| formula | space group | functional | result |
|---|---|---|---|
| triclinic In5Ga7 | P1, triclinic | r2SCAN meta-GGA | bulk modulus B 45 GPa |
| rhombohedral La4C2S | R-3m, rhombohedral | r2SCAN+rVV10 | absorptive part ε2 of the interband dielectric function averaged from 800 to 2500 nm 11 |
| monoclinic NaLi3Ce2Se6 | C2/m, monoclinic | HSE06 hybrid DFT | calculated minimum direct band gap 1.44 eV; calculated Eg^SOC 1.33 eV; calculated SOC-corrected minimum direct gap 1.33 eV |
| orthorhombic Ti6FeRu5 | Immm, orthorhombic | r2SCAN meta-GGA | calculated band-gap energy 0.0 eV |